Simulation summary

Crystal	Space group	Functional	B_0 [GPa]
Co7Pd intermetallic	Imm2	MACE-MPA-0 (machine-learned potential)	191